First-principles data

adsorbed RuH2(PF3)4 on the aluminum-terminated (100) surface of RuAl already bearing 1.9 CH3CH(CH2)CH3 per square nanometer, lateral cell area: 1.61 nm²
functional: rev-vdW-DF2
remark: an adsorbed state may be short-lived
length of the longest Ru-P bond within the adsorbed species: 2.26 Å
length of the longest F-P bond within the adsorbed species: 1.58 Å
length of the longest Ru-H bond within the adsorbed species: 1.70 Å